Calculated properties

Compound; Functional; Density [g/cm³]; Energy above competing phases [meV/atom]; expt.
K2NiF4-type Sr₂TiO₄; r2SCAN+U; 5.00; -11; density 4.7 g/cm³